tetragonal LiAlSiS4 [I-4, #82] was studied in PET-OMAD-S (machine-learned potential), where its E_f equals -1.02 eV/atom.

Within PBEsol+D3, triclinic C10H5ClF2N2OS [P-1, #2] (remark: doubtful: it includes the strain energy of another functional's geometry) is found to have an E_f of -0.29 eV/atom.